DFT-r2SCAN predicts that V_O in a-Ga-Zn-O (Ga:Zn = 5:1) (N = 174 atoms, sample 7, EF − E_CBM = 0, with respect to ½O2) (remark: a learned potential made the glass; not checked against measurements) has a formation energy of the energetically most favourable site, charge +2 of 3.30 eV and a formation energy of the energetically most favourable site, charge 0 of 3.12 eV.
HSE06 (partly with r2SCAN force constants) + T-matrix and Boltzmann transport predicts that a vacant N lattice site in w-AlN (+3 charge state, 1 × 10²⁰ defects per cm³, at 300 K within the relaxation time approximation, excluding scattering by free carriers) (remark: the same calculation in r2SCAN missed its lab check on dopants that give free carriers; the defect's scattering is probably a little low; a lower structure may have been missed; this charge state may not be the stable one) has a 50% accumulation frequency of the lattice thermal conductivity of 3.1 THz and a mean free path below which phonons carry 50% of the heat of 600 nm.
B2GP-PLYP-D3(BJ)//ωB97X-D3(BJ) predicts that gaseous BiPh3 (name: triphenylbismuth) (remark: not checked against measurements) has an IP_vert of 7.94 eV and a first adiabatic ionization energy of 7.58 eV.
DFT-r2SCAN predicts that polar orthorhombic (Pca21) ZrO2 with Y on 6.25% of the cation sites and compensating vacancies on 1.56% of the O sites ((111) layer strained biaxially by -2%, random alloy modelled by a single Zr30Y2O63 SQS, no domain walls, long axis as 1 and polarization direction as 3, fluorite taken as the nonpolar reference) (remark: not checked against measurements) has an elastic stiffness constant C11 of 381 GPa, an elastic stiffness constant C22 of 388 GPa, an elastic stiffness constant C33 of 384 GPa, an elastic stiffness constant C23 of 135 GPa, an elastic stiffness constant C13 of 130 GPa and an elastic stiffness constant C12 of 164 GPa.
scalar-relativistic r2SCAN predicts that a two-atom system of uncharged Ca and Cr in free space (lowest electronic state found, classical scattering, repulsive part of the potential, vs. center-of-mass energy) (remark: not checked against measurements) has a momentum transfer cross-section σmt at a collision energy of 100 eV of 3.14 Å², a momentum transfer cross-section σmt at a collision energy of 300 eV of 1.84 Å², a momentum transfer cross-section σmt at a collision energy of 1000 eV of 0.967 Å² and a momentum transfer cross-section σmt at a collision energy of 3000 eV of 0.457 Å².
scalar-relativistic LDA gives an isolated pair of neutral Ta and Au atoms (lowest electronic state found, relative to the separate atoms) (remark: not checked against measurements; lacks spin-orbit coupling, which matters here) an interaction energy at a separation of 1.1 Å of 184.8 eV, an interaction energy at a separation of 1.2 Å of 114.7 eV, an interaction energy at a separation of 1.3 Å of 71.16 eV, an interaction energy at a separation of 1.4 Å of 43.84 eV, an interaction energy at a separation of 1.5 Å of 26.54 eV and an interaction energy at a separation of 1.6 Å of 15.35 eV.
r2SCAN with semicore states gives an O atom (bonded to 1 Ga and 2 Zn at 1.85 to 1.93 Å) in amorphous InGaZnO_x (In/Ga/Zn molar ratio 1/1/2) (pristine, quenched model 1) (remark: such values missed their lab check; a learned potential made the glass) an electric quadrupole coupling constant C_Q of the O-17 nucleus of 4.27 MHz.
LC-ωPBE-D3(BJ)/SMD//B3LYP-D4 with no outer waters predicts that the aqueous conversion of [Co(H2PO4)(H2O)5]²⁺ (octahedral, singlet, ligand bound by 1 phosphoryl O, protonated at phosphoryl O ×2) to [Co(H3PO4)(OH)(H2O)4]²⁺ (octahedral, quintet, ligand bound by 1 phosphoryl O, protonated at phosphoryl O ×3) (balanced by liquid water; ligand, in any protonation state: phosphate) (remark: not checked against measurements) has a ΔG⦵ at 25 °C of 33.9 kJ mol⁻¹.
PBE0-D3(BJ)//ωB97X-D3(BJ) gives the gas-phase reaction SiCl3(CH2CH2CH3) + B(OH)(OSiH3)2 → SiCl2(CH2CH2CH3)(OB(OSiH3)2) + HCl (second reactant: a molecular model of boron's hydroxyl; surface modeled: silica) (remark: not checked against measurements; part of the path wasn't followed, so the barrier may be higher) a Δ‡H at 298 K (singlet PES, referenced to separated reactants) of 89.1 kJ mol⁻¹.
RPBE gives cubic Cu (space group Fm-3m) (stretched along [100] with all other stress components relaxed to a constant 8 GPa hydrostatic pressure, stress and strain in excess of their hydrostatic values) (remark: past the first instability in r2SCAN) a true tensile stress at 40% strain of 29.8 GPa, a true tensile stress at 42.5% strain of 29.7 GPa, a true tensile stress at 45% strain of 29.4 GPa and a true tensile stress at 47.5% strain of 28.9 GPa.
RPBE on rescaled r2SCAN geometries gives a free-standing 1.17 nm thick (010) film of NiSi (space group Pnma) (7 atomic layers, with 3.5 O atoms/nm² adsorbed in an ordered layer on the top face) (remark: this method missed its lab check on elements' work functions) a mean work function φ (upper and lower surfaces) of 4.76 eV.
optB88-vdW//rev-vdW-DF2 predicts that the NH3(ads) layer on HfSi(210) (Si-term., b < c < a) (slab cell with a surface area of 1.07 nm²) (remark: not checked against measurements) has a mean adsorption energy (per adsorbate, negative for favorable adsorption) at a surface density of 0.9 nm⁻² of -1.32 eV, a mean adsorption energy (per adsorbate, negative for favorable adsorption) at a surface density of 1.9 nm⁻² of -1.26 eV, a mean adsorption energy (per adsorbate, negative for favorable adsorption) at a surface density of 2.8 nm⁻² of -1.19 eV, a mean adsorption energy (per adsorbate, negative for favorable adsorption) at a surface density of 3.7 nm⁻² of -1.14 eV, a mean adsorption energy (per adsorbate, negative for favorable adsorption) at a surface density of 4.7 nm⁻² of -1.00 eV and a mean adsorption energy (per adsorbate, negative for favorable adsorption) at a surface density of 5.6 nm⁻² of -0.89 eV.